Calculated properties

crystal & space group & case & theory & result & experiment \\
\hline
ZrMo2N3 & Cmc21 & - & r2SCAN & lattice constant a 2.973 angstrom; b lattice parameter 15.14 angstrom; unit-cell parameter c 5.757 angstrom; theoretical density 8.335 g cm⁻³; mean nearest-neighbor separation 2.176 angstrom; closest atom–atom distance 2.129 angstrom & - \\
Ga3InSe3S & P3m1 & - & PBE+D3(BJ) & lattice constant a 3.795 angstrom; unit-cell parameter c 15.92 angstrom & - \\
SnPbSe2 & R-3m & In_Pb, 1/7 substitution & PBE & lattice constant a 4.334 angstrom; unit-cell parameter c 21.17 angstrom; average of the 6 shortest interatomic distances from the doping site 3.052 angstrom; change in average atomic volume -0.898 % & - \\
SiO2 & P1 & N_O (site 6 of 8), 1/16 substitution & PBEsol & lattice constant a 4.921 angstrom; b lattice parameter 7.095 angstrom; unit-cell parameter c 7.100 angstrom; average of the 2 shortest interatomic distances from the doping site 1.724 angstrom; change in average atomic volume 0.317 % & - \\
InNi2Re & Fm-3m & - & PBE & lattice constant a 6.094 angstrom; theoretical density 12.28 g cm⁻³; mean nearest-neighbor separation 2.639 angstrom; mean separation ⟨d⟩ between rhenium and its 8 closest neighbors 2.639 angstrom & - \\
MgSr2H6 & - & slab cut parallel to the (10-10) plane, thickness t ≈ 9 Å (ordered-cell indices) & PBEsol & lattice constant a 4.149 angstrom; b lattice parameter 5.412 angstrom; distance between the outermost atomic planes 8.063 angstrom & - \\
Sc2YN3 & P-3m1 & O_N (next to 3 Sc and 3 Y), 1/12 substitution & PBEsol & lattice constant a 3.247 angstrom; unit-cell parameter c 7.953 angstrom; average of the 6 shortest interatomic distances from the doping site 2.343 angstrom; change in average atomic volume -0.553 % & - \\
InGaAl2N4 & P3m1 & - & PBE & lattice constant a 3.254 angstrom; unit-cell parameter c 10.64 angstrom & - \\
nitratine (NaNO3) & R-3c & - & r2SCAN & lattice constant a 5.075 angstrom; unit-cell parameter c 16.39 angstrom & a = 5.071, c = 16.818 Å (calcite type (NaNO3 structure), hexagonal cell, 296 K) \\
TiHg2Se4 & C2 & - & r2SCAN & lattice constant a 8.249 angstrom; b lattice parameter 11.54 angstrom; unit-cell parameter c 5.833 angstrom; theoretical density 6.467 g cm⁻³; mean nearest-neighbor separation 2.489 angstrom; mean separation ⟨d⟩ between titanium and its 4 closest neighbors 2.410 angstrom & - \\
Al2NP & R3m & S_P, x_S = 14.3% & PBE+D3(BJ) & lattice constant a 3.423 angstrom; unit-cell parameter c 17.37 angstrom; average of the 4 shortest interatomic distances from the doping site 2.295 angstrom; change in average atomic volume -1.069 % & - \\
Ti3CN2 & Immm & - & PBEsol & lattice constant a 2.992 angstrom; b lattice parameter 4.227 angstrom; unit-cell parameter c 8.996 angstrom & - \\